1. SnSi2Ge3 [Imm2]: PBEsol formation enthalpy 0.04 eV per atom
2. ScCl3 [R-3]: r2SCAN+rVV10 (remark: doubtful) average electron effective mass 3.21 m_0
3. BaAl4 [I4/mmm], Si-for-Al substitution (SiAl) (4-fold site), 5% Si: vdW-DF-cx electronic density of states near the Fermi level (within about 0.4 eV) 0.288 states/eV per atom
4. TiSiGe [F222]: r²SCAN (remark: doubtful: it includes the strain energy of another functional's geometry) formation enthalpy -0.42 eV per atom